Calculated properties

transition-state theory on optB88-vdW//r2SCAN+rVV10 run on amorphous SiO₂ at an OH density of 4.1 per nm² on which Ru(cymene)(chd) has bound as O-Ru(cymene)(chd·H)* by taking H from a surface O-H*, reaction Ru(cymene)(chd·H)* + H2 → Ru(chd·H)(H2)* + cymene (with further changes of bonds), at a gas pressure of 10 Pa, in a 1.45 nm² simulation cell (remark: not checked against measurements; a lower path may exist; one patch of a glass that a learned potential made; the precursor's own reaction is doubtful; the saddle covers only part of the step; the slab has a lower form; with estimated vibrations) finished: Arrhenius activation energy of the reaction from the adsorbed state (250 °C) = 1.36 eV, log10 of the rate constant of the reaction from the adsorbed state in s⁻¹ (250 °C) = -1.4, log10 of the reaction probability per collision (250 °C) = -13.1
transition-state theory on r2SCAN+rVV10 run on OH-terminated monoclinic HfO₂(-111) (2.3 terminal and 2.3 bridging OH nm⁻²), reaction [C6H6N]* + Hf(NMe2)4 → NMe2* + [C6H6N]Hf(NMe2)3 (Hf(NMe2)4 = tetrakis(dimethylamido)hafnium) at a full inhibitor layer of aniline (bound by aniline + OH* → C6H6N* + H2O; 4.6 per nm²), at a gas pressure of 10 Pa, in a 1.31 nm² simulation cell (remark: not checked against measurements; from a constrained structure, not a true saddle; with estimated vibrations) finished: Arrhenius activation energy of the reaction from the adsorbed state (250 °C) = 7.60 eV, log10 of the prefactor of the reaction from the adsorbed state in s⁻¹ (250 °C) = 6.5, log10 of the rate constant of the reaction from the adsorbed state in s⁻¹ (250 °C) = -66.7, log10 of the reaction probability per collision (250 °C) = -80.6
transition-state theory on optB88-vdW//r2SCAN+rVV10 run on clean W(110), reaction MoO2Br2 → MoO2Br* + Br* at a full inhibitor layer of aniline (bound by aniline → C6H6N* + ½ H2; 2.7 per nm²), less one molecule per cell,, at a gas pressure of 10 Pa, in a 1.48 nm² simulation cell (remark: not checked against measurements; with estimated vibrations) finished: Arrhenius activation energy of the reaction from the adsorbed state (400 °C) = 0.29 eV, log10 of the rate constant of the reaction from the adsorbed state in s⁻¹ (400 °C) = 11.0, log10 of the reverse rate constant in s⁻¹ (400 °C) = 11.9, log10 of the forward rate per site in s⁻¹, ignoring the reverse reaction (400 °C) = 4.1
transition-state theory on r2SCAN+rVV10 run on clean (100) surface of TiN, reaction Ru(EtCp)2 → C14H17Ru* + H* (by C-H scission, on the surface's metal atoms; Ru(EtCp)2 = bis(ethylcyclopentadienyl)ruthenium) at a full inhibitor layer of p-toluidine (bound by toluidine → C7H8N* + ½ H2; 5.6 per nm²), at a gas pressure of 10 Pa, in a 1.78 nm² simulation cell (remark: not checked against measurements; a surface atom is drawn up, over an unknown barrier; from a constrained structure, not a true saddle; its electronic state is in doubt; with estimated vibrations) finished: Arrhenius activation energy of the reaction from the adsorbed state (250 °C) = 7.00 eV, log10 of the prefactor of the reaction from the adsorbed state in s⁻¹ (250 °C) = 13.5, log10 of the rate constant of the reaction from the adsorbed state in s⁻¹ (250 °C) = -54.0, log10 of the reaction probability per collision (250 °C) = -67.8
transition-state theory on r2SCAN+rVV10 run on clean Cu(110), reaction RuO4 → RuO3* + O*, at a gas pressure of 10 Pa, in a 1.08 nm² simulation cell (remark: this method missed its lab check on sticking probabilities) finished: Arrhenius activation energy of the reaction from the adsorbed state (250 °C) = 0.71 eV, log10 of the prefactor of the reaction from the adsorbed state in s⁻¹ (250 °C) = 12.8, log10 of the rate constant of the reaction from the adsorbed state in s⁻¹ (250 °C) = 5.9, log10 of the reverse rate constant in s⁻¹ (250 °C) = 6.5, log10 of the forward rate per site in s⁻¹, ignoring the reverse reaction (250 °C) = 4.2
transition-state theory on optB88-vdW//r2SCAN+rVV10 run on clean Ru(0001), reaction NiCp2 → C10H9Ni* + H* (by C-H scission; NiCp2 = bis(cyclopentadienyl)nickel) at a full inhibitor layer of aniline (bound by aniline → C6H6N* + ½ H2; 1.9 per nm²), at a gas pressure of 10 Pa, in a 1.57 nm² simulation cell (remark: not checked against measurements; from a constrained structure, not a true saddle; the top may be a constrained point on the way into the layer; with estimated vibrations) finished: Arrhenius activation energy of the reaction from the adsorbed state (250 °C) = 0.08 eV, log10 of the rate constant of the reaction from the adsorbed state in s⁻¹ (250 °C) = 9.5, log10 of the reverse rate constant in s⁻¹ (250 °C) = 5.3, log10 of the reaction probability per collision (250 °C) = -0.1
transition-state theory on optB88-vdW//r2SCAN+rVV10 run on clean Ir(111), reaction MoO2Cl2 → MoO2Cl* + Cl* at a full inhibitor layer of (dimethylamino)trimethylsilane (bound by SiMe3(NMe2) → SiC5H14N* + ½ H2; 1.9 per nm²), less one molecule per cell,, at a gas pressure of 10 Pa, in a 1.59 nm² simulation cell (remark: not checked against measurements; with estimated vibrations) finished: Arrhenius activation energy of the reaction from the adsorbed state (400 °C) = 0.05 eV, log10 of the rate constant of the reaction from the adsorbed state in s⁻¹ (400 °C) = 12.9, log10 of the reverse rate constant in s⁻¹ (400 °C) = 12.0, log10 of the forward rate per site in s⁻¹, ignoring the reverse reaction (400 °C) = 4.2